Computed values

formula & symmetry & system & theory & remark & result \\
\hline
Al$_{3}$Zn & C2/m & - & DFT (LDA) & - & density of states within about 0.2 eV of the Fermi energy 0.369 states/eV per atom; avg. Fermi velocity v$_{F}$ 11.07 10⁵ m/s \\
Pt10GeSi4 & P-1 & Sn substituting for Si (site 2 of 2), 1 in 8 & DFT (PBEsol) & - & density of states within about 0.4 eV of the Fermi energy 0.225 states/eV per atom \\
AlGa$_{3}$Sr$_{2}$ & P$\bar{6}$m2 & neutral interstitial aluminum, supercell of 24 atoms & DFT (PBEsol) & - & density of states within about 0.4 eV of the Fermi energy 0.469 states/eV per atom \\
Ta5Mo4 & I4/mmm & - & EAM (force field) & - & Hill shear modulus 85.49 GPa; Hill-averaged Young's modulus 227.0 GPa; elastic tensor component C$_{11}$ 313.7 GPa; elastic tensor component C$_{12}$ 172.7 GPa; elastic tensor component C$_{13}$ 173.2 GPa; elastic tensor component C$_{33}$ 307.3 GPa \\
Al$_{2}$AsSb & Pm & cadmium incorporated on the aluminum sublattice (site 5 of 6), Cd doping level: 16.7% & WC & - & theoretical highest occupied to lowest unoccupied eigenvalue gap 0.000 eV \\
CrCu$_{3}$Pd$_{3}$ & - & thin film exposing the (0001) face, film thickness ~11 Å, plane indexed on the ordered lattice, Mn replacing the outermost Cr atoms & DFT (PBEsol) & - & density of states within about 0.2 eV of the Fermi energy 0.687 states/eV per atom; spin polarization ratio near the Fermi energy 39.86 %; largest on-site spin moment 3.979 μ_B \\
GaOZr$_{3}$ & Cmcm & - & SOGGA & - & density of states within about 0.4 eV of the Fermi energy 0.560 states/eV per atom \\
AlRbS$_{2}$ & Ama2 & - & PET-MAD-S 1.6 (machine-learned potential) & - & volume per atom 32 A^3/atom \\
K$_{5}$LiSb$_{2}$ & R$\bar{3}$m & - & DFT (PBEsol) & without LO-TO splitting & ω$_{max}$(Γ) 457 cm-1 \\
B$_{2}$MgS$_{4}$ & I4/m & (100) face, 13.5 Å thin film & hybrid DFT (HSE06) & - & ionization potential 6.8 eV \\
B$_{3}$FeMn & Cmcm & - & DFT (LDA) & - & density of states within about 0.2 eV of the Fermi energy 0.525 states/eV per atom; spin polarization ratio near the Fermi energy -45.11 %; largest on-site spin moment 1.949 μ_B \\
AsMgPSi & Cc & - & DFT (PBEsol) & - & lowest zone-centre optic mode frequency (negative when imaginary) 85.16 cm-1 \\
Cu$_{2}$Ge$_{2}$Np & I4/mmm & (100) face, 6.0 Å thin film & DFT (r2SCAN) & - & density of states within about 0.2 eV of the Fermi energy 0.487 states/eV per atom; spin polarization ratio near the Fermi energy 27.33 %; largest on-site spin moment 3.971 μ_B \\
GaPt$_{3}$Sc$_{4}$ & R$\bar{3}$m & (11$\bar{2}$0) face, 9.3 Å thin film & DFT (r2SCAN) & - & E$_{vac}$ − E$_{F}$ 3.7 eV \\
YRhAu2 & P4/mmm & neutral Y vacancy, 32-atom cell & DFT (PBEsol) & - & density of states within about 0.4 eV of the Fermi energy 0.362 states/eV per atom \\
IrLa$_{4}$PdTe$_{2}$ & P2/m & - & DFT (r2SCAN) & - & a-axis length 7.466 Å; lattice constant b 4.316 Å; lattice parameter c 8.071 Å \\